DFT results

monoclinic SnF3 (space group C2/m)
functional: r2SCAN+D3(BJ)
avg. 1NN shell distance (F site): 2.069 Å